Calculated properties

* amorphous ternary oxide containing indium and zinc in a mole ratio of 2 to 1, O atom (neighbours Zn at 2.07 Å (which has 4 O), In at 2.12 Å (5 O), In at 2.14 Å (6 O), In at 2.15 Å (5 O)), quenched sample no. 4, free of defects, convolved with a 1 eV broadening function, energies calibrated on the observed peak of ZnO: r²SCAN with a full core hole (remark: not checked against measurements; a learned potential made the glass) peak absorption cross section at the oxygen K edge (1st peak out of 2) 0.87 Mb, absolute height of the 2nd of 2 peaks in the oxygen K-edge absorption spectrum 0.87 Mb
* amorphous In-Ga-Zn oxide (In:Ga:Zn = 2:1:1), O atom (neighbours Zn at 1.92 Å (which has 4 O), In at 2.04 Å (5 O), In at 2.07 Å (6 O), Ga at 2.33 Å (5 O)), defect-free, quenched sample 6, 1 eV broadening, energy scale calibrated to ZnO's measured peak: r²SCAN with a full core hole (remark: not checked against measurements; a learned potential made the glass) peak absorption cross section at the oxygen K edge (1st peak out of 4) 1.00 Mb, absolute height of the 2nd of 4 peaks in the oxygen K-edge absorption spectrum 0.92 Mb, O K-edge absorption cross section at the 3rd of 4 peaks 0.69 Mb, O K-edge absorption cross section at the 4th of 4 peaks 0.48 Mb
* amorphous In-Ga-Zn oxide (In:Ga:Zn = 1:3:6), O atom (neighbours Zn at 1.89 Å (which has 4 O), Zn at 1.90 Å (4 O), Zn at 2.05 Å (4 O), Zn at 2.05 Å (4 O)), defect-free, quenched sample 7, 1 eV broadening, energy scale calibrated to ZnO's measured peak: r²SCAN with a full core hole (remark: not checked against measurements; a learned potential made the glass) peak absorption cross section at the oxygen K edge (1st peak out of 3) 1.14 Mb, absolute height of the 2nd of 3 peaks in the oxygen K-edge absorption spectrum 0.87 Mb, O K-edge absorption cross section at the 3rd of 3 peaks 0.57 Mb
* amorphous ternary oxide containing indium and zinc in a mole ratio of 5 to 1, O atom (neighbours Zn at 2.00 Å (which has 4 O), In at 2.03 Å (5 O), In at 2.23 Å (6 O), In at 2.39 Å (6 O); 2.11 Å from the defect) at an O vacancy (charge +2; the missing O was bonded to 4 In; nearest metals In at 1.8 Å, In at 2.4 Å, In at 2.9 Å, In at 3.0 Å and Zn at 3.2 Å), 1 eV broadening, energies calibrated against the measured ZnO peak: r²SCAN with half a core hole (remark: not checked against measurements; a learned potential made the glass) peak absorption cross section at the oxygen K edge (1st peak out of 4) 1.08 Mb, absolute height of the 2nd of 4 peaks in the oxygen K-edge absorption spectrum 0.87 Mb, O K-edge absorption cross section at the 3rd of 4 peaks 0.73 Mb, O K-edge absorption cross section at the 4th of 4 peaks 0.39 Mb